{"compound": "Sc6Sn2N", "space_group": "Fm-3m", "system": "neutral Sn interstitial, 36-atom cell", "method": "r2SCAN-L", "near-Fermi-level density of states (DOS, window half-width ≈ 0.4 eV) [states/eV per atom]": 1.020}
{"compound": "La3Pt4Cd4", "space_group": "Immm", "method": "BEEF-vdW", "near-Fermi-level density of states (DOS, window half-width ≈ 0.4 eV) [states/eV per atom]": 0.565}
{"compound": "2H-NbS2", "space_group": "P63/mmc", "system": "Br substituting for S, 2.78% Br", "method": "SG4", "remark": "doubtful: the cells may differ in a second way, such as a distortion that only some of them made, so their differences needn't come from the stated change", "near-Fermi-level density of states (DOS, window half-width ≈ 0.4 eV) [states/eV per atom]": 0.641}
{"compound": "Mo₄NbTa₃", "space_group": "Im3̄m", "method": "LDA", "near-Fermi-level density of states (DOS, window half-width ≈ 0.4 eV) [states/eV per atom]": 0.757}
{"compound": "TiW2NbSe8", "space_group": "P-6m2", "system": "Mo substituting for W, 1 in 8", "method": "GFN1-xTB (tight binding)", "remark": "doubtful: the cells may differ in a second way, such as a distortion that only some of them made, so their differences needn't come from the stated change", "near-Fermi-level density of states (DOS, window half-width ≈ 0.4 eV) [states/eV per atom]": 0.584}
{"compound": "Pd₁₂TaY₃", "space_group": "P4/mmm", "system": "neutral Y-on-Pd antisite (site 4 of 5), calculated in a cell of 32 atoms", "method": "PBEsol", "near-Fermi-level density of states (DOS, window half-width ≈ 0.4 eV) [states/eV per atom]": 0.278}
{"compound": "IrRu₃S₈", "space_group": "R3̄", "method": "HSE06", "near-Fermi-level density of states (DOS, window half-width ≈ 0.4 eV) [states/eV per atom]": 0.275}
{"compound": "Sn₂Nb₂S₇Se", "space_group": "P3m1", "system": "Ga-for-Nb substitution (next to 3 S and 3 Se), 1/6 substitution", "method": "r²SCAN", "near-Fermi-level density of states (DOS, window half-width ≈ 0.4 eV) [states/eV per atom]": 0.263}
{"compound": "G-phase Al₁₂Mn", "method": "MS-B86bl", "near-Fermi-level density of states (DOS, window half-width ≈ 0.4 eV) [states/eV per atom]": 0.283}
{"compound": "Nb₂SrKO₆", "space_group": "Cmmm", "system": "B-for-O substitution (site 2 of 2), 1/18 substitution", "method": "HSEsol", "near-Fermi-level density of states (DOS, window half-width ≈ 0.4 eV) [states/eV per atom]": 0.082}
{"compound": "Zr2InN", "space_group": "P63/mmc", "system": "P substituting for N, 25% P", "method": "rMS-RPBEl", "near-Fermi-level density of states (DOS, window half-width ≈ 0.4 eV) [states/eV per atom]": 0.424}
{"compound": "ScZr2Au6", "space_group": "C2/m", "method": "PBEsol", "near-Fermi-level density of states (DOS, window half-width ≈ 0.4 eV) [states/eV per atom]": 0.444}